{"compound": "a 5-atom Rh cluster on bare TiN(100)", "system": "lowest form found, unreacted with the surface", "method": "RPBE", "remark": "the same calculation in r2SCAN+rVV10 missed its lab check", "average adatom–adatom binding energy per atom of the cluster, isolated-adatom reference (positive = attractive) [eV]": 0.68, "dissociation energy for loss of one atom as an isolated adatom [eV]": 1.32, "ΔE per atom relative to bulk metal [eV]": 1.08, "cohesive energy per atom of the adsorbed cluster, including its bonding to the surface, vs. free atoms (positive = bound) [eV]": 3.91, "fragmentation energy, N → 3 + 2 atoms, both fragments adsorbed [eV]": 1.75}